According to r2SCAN+rVV10, NaGaGeS4 (P21/c) has a volume of 25.3 Å³/atom.
At the DFT (r2SCAN) level, cubic antiperovskite Ca3AuN shows a bulk modulus of 60 GPa.
At the hybrid DFT (HSE06) level, orthorhombic distrontium silicide shows a calculated least direct gap of 0.82 eV, a calculated band gap with spin-orbit coupling of 0.82 eV, a density of 3.37 g/cm³ and an energy above competing phases of -28 meV/atom.
At the DD-RSH-CAM with spin-orbit coupling level, monoclinic LuYO2(O2) (Cm, monoclinic) shows a calculated band gap of 7.38 eV.